Formula & Space group & Case & Functional & Remark & Result & measured \\
\hline
In2GaSb3 & I-4m2 & - & PBEsol & - & B$_0$ 45 GPa & - \\
PtAl$_4$ & Ccce & - & MS2 & - & calculated VBM–CBM gap 0.00 eV & - \\
Mn$_4$Sn$_4$O$_{13}$ & F-43m & - & PBE+U & - & a 9.955 Å & - \\
W$_2$MoSi$_4$Ge$_2$ & C2 & (001)-plane biaxial strain: -3.6%, cell clamped out of plane & PBE & - & total energy per atom referenced to zero strain 59.12 meV/atom; mean in-plane stress (negative in compression) -20.36 GPa & - \\
Ga$_2$SeS & P-6m2 & - & PBE+D3(BJ) & - & volume per atom 23.0 A^3/atom & - \\
CuAu-ordered InGaP$_2$ & - & - & PET-OMAD-S+D3(BJ) (machine-learned potential) & - & volume per atom 22.0 A^3/atom & - \\
TiMoCN & P3m1 & - & PET-MAD-S 1.6 (machine-learned potential) & - & frequency of the lowest Γ-point optical mode (negative values denote imaginary frequencies) 183.2 cm⁻¹ & - \\
WS3 & P21/c & - & PBE & - & average S-site bond length (first coordination sphere) 2.286 Å & - \\
Al₃BiLa₂O₉ & P3̄m1 & - & r2SCAN+rVV10 & - & calculated lowest direct bandgap 3.397 eV & - \\
SrSnO3 & P3m1 & on the lattice of SrCeO3 & PBE & doubtful & density of electronic states g(E) within roughly 0.2 eV on either side of the Fermi level 0.029 states/eV per atom & - \\
Cs$_2$SnBr$_3$I$_3$ & Fmm2 & +2.4% isotropic strain within the (100) plane & PBE & - & calculated lowest direct bandgap 0.580 eV & unstrained Cs2SnBr3I3 (cubic, Fm-3m): band gap = 1.43 eV \\
ZrHfGeN & R3m & uniaxial strain ε = +1.5% along [0001] & PBEsol & doubtful & total energy per atom referenced to zero strain 1.490 meV/atom & - \\
Al$_4$PAs$_3$ & Pmm2 & - & PBEsol & - & longest P bond length in the first coordination shell 2.397 Å & - \\
In2AlN3 & P-3m1 & - & PBEsol & - & frequency of the lowest Γ-point optical mode (negative values denote imaginary frequencies) 113.7 cm⁻¹ & - \\
Fe$_3$PtNi$_4$ & R-3m & +0.75% isotropic strain within the (0001) plane & EAM (force field) & - & total energy per atom referenced to zero strain 1.339 meV/atom; mean in-plane stress (negative in compression) 2.491 GPa & - \\
B$_6$N$_5$P & Cm & -2% isotropic strain within the (010) plane & GFN1-xTB (tight binding) & - & calculated lowest direct bandgap 4.776 eV & - \\
ZnSnO$_2$ & P4mm & - & HSE06@PBE & - & calculated VBM–CBM gap 2.33 eV & - \\
TiSi & Cmmm & -1.6% isotropic strain within the (010) plane & PBEsol & - & volume per atom 14.0 A^3/atom & - \\
Ni2GaSb & Pmn21 & +3.6% biaxial strain in the (001) plane & PBEsol & - & density of electronic states g(E) within roughly 0.2 eV on either side of the Fermi level 0.342 states/eV per atom; total energy per atom referenced to zero strain 13.27 meV/atom & - \\
CaNi$_4$PbSi$_2$ & P-6m2 & - & SevenNet-0 (machine-learned potential) & without LO-TO splitting & ω$_{max}$(Γ) 360 cm⁻¹ & - \\
WMo$_3$S$_5$Se$_3$ & Pm & +3% strain along the [010] axis, no transverse cell relaxation & GFN1-xTB (tight binding) & doubtful: it relaxed to a cell whose proportions differ from the given one's by over 8% & total energy per atom referenced to zero strain 7.339 meV/atom; uniaxial stress (tension positive) 4.122 GPa & - \\
Ba2YNbO6 & Fm-3m & +2% biaxial strain in the (111) plane, other dimensions held & LAK & - & total energy per atom referenced to zero strain 12.04 meV/atom; mean in-plane stress (negative in compression) 6.070 GPa & - \\
CdHg2Te3 & C2 & +3% uniaxial strain along [100] & PBE & - & a 8.141 Å; b 4.848 Å; c 10.47 Å; density 7.226 g/cm3; mean nearest-neighbour distance 2.744 Å; shortest Te–neighbor distance in the first coordination shell 2.720 Å & - \\
Cd$_3$HgS$_3$Se & P3m1 & - & PBE & - & a 4.257 Å; c 13.89 Å; density 5.433 g/cm3; mean nearest-neighbour distance 2.593 Å; shortest Se–neighbor distance in the first coordination shell 2.669 Å; longest Se bond length in the first coordination shell 2.695 Å & - \\